DFT results

Q: What does HSE06 hybrid DFT give for Tl substituting for In in InSnVBr6 in P312 (1 in 6)?
A: The theoretical largest gap near EF is 2.190 eV, the total magnetic moment per cell is 12 μB and the largest on-site spin moment is 2.566 μB.

Q: What does r2SCAN meta-GGA give for a Pb-for-Si substitution (Pb_{Si}) in Cr3Si-type Nb3Si (1 in 16)?
A: The near-Fermi-level density of states (DOS, window half-width ≈ 0.4 eV) is 0.991 states/eV per atom.